Computed values

Task: estimate the transition-state theory with Eckart tunneling on ωB97M-V//ωB97X-D3(BJ) result for the gas-phase silylation MoO2I2 + SiH2Cl2 → MoO2(SiHCl2)I + HI (remark: not checked against measurements).
Answer: log10 of the reaction probability per collision (100 °C, high-pressure limit) -27.8, log10 of the reaction probability per collision (200 °C, high-pressure limit) -23.0, log10 of the reaction probability per collision (300 °C, high-pressure limit) -19.9 and log10 of the reaction probability per collision (400 °C, high-pressure limit) -17.7

Task: estimate the PBEsol result for the step along [011] on the (100) surface of Co in Fm-3m (unreconstructed, one layer high, from the vicinal (5 -1 1) surface with terraces 6.1 Å wide) (remark: such dipoles came out smaller than the few measured ones).
Answer: step dipole moment per period (positive if it lowers the work function) 0.093 D

Task: estimate the r²SCAN+rVV10//rev-vdW-DF2 result for the reaction SiH2F* → SiH2* + F* on Si-terminated HfSi(210) (axes b < c < a) (remark: the same calculation in rev-vdW-DF2 missed its lab check).
Answer: activation barrier from the adsorbed reactant 0.43 eV

Q: What does r2SCAN give for substitutional Mg on the Al site at the Al-core 30° Shockley partial in AlP in F4̄3m (Burgers vector 1/6⟨112⟩, line along ⟨110⟩, glide plane (111), core structure: glide set, with its core atoms paired along the line, one defect per 15.5 Å of line) (remark: not checked against measurements; includes the potential of a charged line, which depends on the cell)?
A: The transition level above the bulk valence band (+1/-1, at the core) is 1.44 eV.

Q: What does HSE06 give for Cr substituting for Zn in wurtzite ZnO (charge +1, spin 3/2, about Cs symmetry, nucleus: O with 1 Cr at 1.88 Å and 3 Zn at 2.03 to 2.05 Å, 1.88 Å from the atom with the most spin)?
A: The net p spin on the atom (in its PAW sphere) is 0.005 electrons.

Q: What does HSE06 on r²SCAN geometries give for an O atom (bonded to 4 Zn; 2.61 Å from the defect) at an O vacancy with one H 4.0 Å away (charge -1; as H on metal; the missing O was bonded to 2 In and 1 Ga; the metals nearest to the vacant site are Zn at 1.7 Å, In at 2.0 Å, In at 2.5 Å, Zn at 3.0 Å and Ga at 3.5 Å) in a-InGaZnO₄ obtained at a quenching rate of 270 K ps⁻¹ (remark: such values missed their lab check; a learned potential made the glass; it may ionize in a larger cell; metals trap two of the electrons, and in HSE06 such forms are almost never as stable as charge +1)?
A: The quadrupole coupling C_Q of ¹⁷O is -2.71 MHz.

Q: What does HSE06 at r²SCAN's lattice give for a pair made of P substituting for Si and a Si antisite on the Hf site in zircon-type HfSiO₄ (charge +1, Cs symmetry, local vibrational mode: the 2nd highest of 2) (remark: its lab check passed, but had no case like this; the structure may be metastable in r2SCAN; may lie within the host's longitudinal optical band)?
A: The harmonic wavenumber is 1152 cm-1.

Task: estimate the r²SCAN with HSE06 band edges result for C in an interstitial position in HfZrO₄ in P1̄ (ordered alloy) (remark: a lower state may be missing).
Answer: lowest stable charge -2 e